{"formula": "Cs1 Hg2 Se4 Tl1", "sg": "I222, #23", "xc": "r2SCAN", "mean atomic volume [Å^3/atom]": 35.4}